First-principles data

[PBEsol] ZnIr2Se4 (Fd-3m): lowest zone-center optical phonon frequency (negative if imaginary) = 86.23 cm-1, linear birefringence (e-ray index minus o-ray index) = 0.000
[MACE-MPA-0 (machine-learned potential)] Ti2V3Cr (R-3m) (remark: doubtful: it relaxed to a cell whose proportions differ from the given one's by over 8%): lowest zone-center optical phonon frequency (negative if imaginary) = 137.2 cm-1